At the DFT-HSE06 level, rhombohedral ordered Hg₀.₄Zn₀.₆S₀.₄Te₀.₆ (R3m, no. 160) shows a heat of formation of -0.5 eV atom⁻¹.

According to PET-OMat-S (machine-learned potential), orthorhombic ordered Mg₁.₅Zn₀.₅Au (Cmmm, no. 65) has a cell volume per atom of 18 Å³ per atom.

At the DFT-HSE06 level, tetragonal magnesium boron nitride (P4/mmm, no. 123) (-2.4% uniaxial strain along [001]) shows a theoretical band gap of 0.9 eV.

At the DFT-r2SCAN level, tetragonal Ba1 Mo1 Se4 (I4₁/a, no. 88) (remark: without LO-TO splitting) shows a highest phonon wavenumber at q = 0 (without LO–TO splitting) of 356 cm⁻¹.